{"compound": "gaseous SiMe2(NMe2)2", "system": "name: bis(dimethylamino)dimethylsilane", "method": "ωB97M-V without VV10//ωB97X-D3(BJ)", "μ [D]": 0.04}
{"compound": "gaseous Ti(NCO)4", "system": "name: tetrakis(isocyanato)titanium", "method": "ωB97M-V without VV10//ωB97X-D3(BJ)", "μ [D]": 0.02}
{"compound": "gaseous Hf(OSi(CH3)(OSiH3)2)(MeCp)2(CH3)", "method": "ωB97X-D3(BJ)", "dipole moment μ [D]": 2.45}
{"compound": "gaseous TeH(NCO)", "method": "PBE0-D3(BJ)", "electric dipole moment [D]": 2.76, "E(HOMO) [eV]": -6.63, "calculated ε_LUMO − ε_HOMO [eV]": 4.38, "zero point energy [kJ/mol]": 51.3, "standard molar entropy at 298 K [J/(mol K)]": 314, "wavenumber of the strongest IR-active mode in the harmonic approximation [cm⁻¹]": 2345}
{"compound": "gaseous GaBr3(SMe2)", "method": "PBE0-D3(BJ)", "electric dipole moment [D]": 6.15, "E(HOMO) [eV]": -7.93, "calculated ε_LUMO − ε_HOMO [eV]": 6.56, "zero point energy [kJ/mol]": 211.4, "standard molar entropy at 298 K [J/(mol K)]": 480, "wavenumber of the strongest IR-active mode in the harmonic approximation [cm⁻¹]": 321}
{"compound": "gaseous HfCl3(OH)", "method": "PBE0-D3(BJ)", "electric dipole moment [D]": 2.77, "E(HOMO) [eV]": -9.31, "calculated ε_LUMO − ε_HOMO [eV]": 7.90, "zero point energy [kJ/mol]": 41.4, "standard molar entropy at 298 K [J/(mol K)]": 388, "wavenumber of the strongest IR-active mode in the harmonic approximation [cm⁻¹]": 4019}
{"compound": "gaseous Co(dmap)3", "system": "dmap: 1-dimethylamino-2-propoxo", "method": "PBE0-D3(BJ)", "remark": "a ground state's spin is unsure", "electric dipole moment [D]": 2.60, "E(HOMO) [eV]": -5.52, "calculated ε_LUMO − ε_HOMO [eV]": 3.80, "zero point energy [kJ/mol]": 1365.9, "standard molar entropy at 298 K [J/(mol K)]": 720, "wavenumber of the strongest IR-active mode in the harmonic approximation [cm⁻¹]": 2933}
{"compound": "neutral Cl atom interacting with a neutral Au atom in vacuum", "system": "lowest electronic state found, positive if the Au end is positive", "method": "scalar-relativistic r²SCAN", "dipole moment μ at an interatomic distance of 0.3 Å [D]": 4.42, "dipole moment μ at an interatomic distance of 0.35 Å [D]": 4.50, "dipole moment μ at an interatomic distance of 0.4 Å [D]": 4.50, "dipole moment μ at an interatomic distance of 0.45 Å [D]": 4.13, "dipole moment μ at an interatomic distance of 0.5 Å [D]": 3.34, "dipole moment μ at an interatomic distance of 0.6 Å [D]": 2.27}
{"compound": "gaseous WHF2", "system": "name: difluorohydridotungsten", "method": "ωB97M-V without VV10//ωB97X-D3(BJ)", "remark": "a ground state's spin is unsure", "μ [D]": 0.49}
{"compound": "an isolated pair of neutral Pd and Sb atoms", "system": "lowest electronic state found, positive if the Sb end is positive", "method": "scalar-relativistic r²SCAN", "dipole moment μ at an interatomic distance of 0.8 Å [D]": 1.91, "dipole moment μ at an interatomic distance of 0.9 Å [D]": 0.94, "dipole moment μ at an interatomic distance of 1 Å [D]": 0.34, "dipole moment μ at an interatomic distance of 1.1 Å [D]": 0.48, "dipole moment μ at an interatomic distance of 1.2 Å [D]": 1.36, "dipole moment μ at an interatomic distance of 1.3 Å [D]": 0.88}
{"compound": "gaseous SiMe3I", "method": "PBE0-D3(BJ)", "electric dipole moment [D]": 2.59, "E(HOMO) [eV]": -7.27, "calculated ε_LUMO − ε_HOMO [eV]": 6.91, "zero point energy [kJ/mol]": 293.5, "standard molar entropy at 298 K [J/(mol K)]": 381, "wavenumber of the strongest IR-active mode in the harmonic approximation [cm⁻¹]": 860}
{"compound": "gaseous CuCl(C2Me2)", "system": "name: (2-butyne)chlorocopper", "method": "ωB97M-V without VV10//ωB97X-D3(BJ)", "μ [D]": 7.36}
{"compound": "gaseous AlCCl2H3O, the monomer of Al3(OMe)3Cl6", "system": "from the crystal with space group P21/c, 4 formula units per primitive cell", "method": "rev-vdW-DF2", "dipole moment μ [D]": 1.75, "lowest harmonic wavenumber [cm⁻¹]": 69}
{"compound": "gaseous InMe(Me-amd)", "system": "name: (N,N'-dimethylacetamidinato)(methyl)indium", "method": "ωB97M-V without VV10//ωB97X-D3(BJ)", "μ [D]": 2.47}
{"compound": "gaseous Ru(C9H12)(C10H8) (C9H12 has SMILES C1=CC2CC=CC(C1)C2, C10H8 has SMILES c1ccc2ccccc2c1)", "system": "from the crystal with space group P-1, 2 formula units per primitive cell", "method": "rev-vdW-DF2", "dipole moment μ [D]": 1.20, "lowest harmonic wavenumber [cm⁻¹]": 47, "d_avg(Ru–C) [Å]": 2.223}
{"compound": "gaseous ReCl2", "system": "name: rhenium dichloride", "method": "ωB97M-V without VV10//ωB97X-D3(BJ)", "μ [D]": 0.00}
{"compound": "gaseous IrH(OH)Cl(CO)3", "method": "ωB97X-D3(BJ)", "dipole moment μ [D]": 3.88}
{"compound": "gaseous PtH(SiH3)Cl2(CO)2", "method": "ωB97X-D3(BJ)", "dipole moment μ [D]": 5.07}
{"compound": "neutral Ge atom interacting with a neutral W atom in vacuum", "system": "lowest electronic state found, positive if the W end is positive", "method": "scalar-relativistic r²SCAN", "dipole moment μ at an interatomic distance of 0.8 Å [D]": 4.16, "dipole moment μ at an interatomic distance of 0.9 Å [D]": 3.87, "dipole moment μ at an interatomic distance of 1 Å [D]": 3.50, "dipole moment μ at an interatomic distance of 1.1 Å [D]": 1.20, "dipole moment μ at an interatomic distance of 1.2 Å [D]": 1.27, "dipole moment μ at an interatomic distance of 1.3 Å [D]": -0.79}
{"compound": "gaseous [Be(OiPr)2]2", "method": "PBE0-D3(BJ)", "electric dipole moment [D]": 0.02, "E(HOMO) [eV]": -7.23, "calculated ε_LUMO − ε_HOMO [eV]": 6.93, "zero point energy [kJ/mol]": 1053.9, "standard molar entropy at 298 K [J/(mol K)]": 676, "wavenumber of the strongest IR-active mode in the harmonic approximation [cm⁻¹]": 1271}
{"compound": "neutral V atom interacting with a neutral Te atom in vacuum", "system": "lowest electronic state found, positive if the Te end is positive", "method": "scalar-relativistic r²SCAN", "dipole moment μ at an interatomic distance of 2.2 Å [D]": -4.86}
{"compound": "gaseous SiHCl2CH2CH3", "method": "ωB97X-D3(BJ)", "dipole moment μ [D]": 2.12}
{"compound": "gaseous [RhCl(PF3)2]2", "method": "PBE0-D3(BJ)", "electric dipole moment [D]": 0.01, "E(HOMO) [eV]": -7.36, "calculated ε_LUMO − ε_HOMO [eV]": 4.80, "zero point energy [kJ/mol]": 126.1, "standard molar entropy at 298 K [J/(mol K)]": 727, "wavenumber of the strongest IR-active mode in the harmonic approximation [cm⁻¹]": 931}
{"compound": "gaseous SnFCl2", "system": "name: dichlorofluorotin", "method": "ωB97M-V without VV10//ωB97X-D3(BJ)", "μ [D]": 2.46}
{"compound": "gaseous triplet CuHCl2", "method": "ωB97X-D3(BJ)", "remark": "a species has a lower, rearranged form; a species is a high-lying triplet, not what would really form", "dipole moment μ [D]": 1.50}
{"compound": "gaseous In(SiH3)3", "system": "name: tris(silyl)indium", "method": "ωB97M-V without VV10//ωB97X-D3(BJ)", "μ [D]": 0.04}
{"compound": "gaseous OBr2", "system": "name: oxygen dibromide", "method": "ωB97M-V without VV10//ωB97X-D3(BJ)", "μ [D]": 0.91}
{"compound": "gaseous MoBr4", "system": "name: molybdenum tetrabromide", "method": "ωB97M-V without VV10//ωB97X-D3(BJ)", "μ [D]": 0.00}
{"compound": "gaseous CF2", "system": "name: difluorocarbene", "method": "ωB97M-V without VV10//ωB97X-D3(BJ)", "μ [D]": 0.57, "electronic contribution to the mean static polarizability [Å3]": 2.49}
{"compound": "neutral V atom interacting with a neutral Os atom in vacuum", "system": "lowest electronic state found, positive if the Os end is positive", "method": "scalar-relativistic r²SCAN", "dipole moment μ at an interatomic distance of 0.3 Å [D]": 0.00, "dipole moment μ at an interatomic distance of 0.35 Å [D]": 0.82, "dipole moment μ at an interatomic distance of 0.4 Å [D]": -0.80, "dipole moment μ at an interatomic distance of 0.45 Å [D]": -2.31, "dipole moment μ at an interatomic distance of 0.5 Å [D]": 1.90, "dipole moment μ at an interatomic distance of 0.6 Å [D]": -0.44}
{"compound": "gaseous SiOI2", "system": "name: diiodooxosilicon", "method": "ωB97M-V without VV10//ωB97X-D3(BJ)", "μ [D]": 3.79}
{"compound": "neutral P atom interacting with a neutral Ni atom in vacuum", "system": "lowest electronic state found, positive if the Ni end is positive", "method": "scalar-relativistic r²SCAN", "dipole moment μ at an interatomic distance of 0.2 Å [D]": 0.63, "dipole moment μ at an interatomic distance of 0.25 Å [D]": -4.96, "dipole moment μ at an interatomic distance of 0.3 Å [D]": -4.74, "dipole moment μ at an interatomic distance of 0.35 Å [D]": -1.60, "dipole moment μ at an interatomic distance of 0.4 Å [D]": -0.25, "dipole moment μ at an interatomic distance of 0.45 Å [D]": 1.94}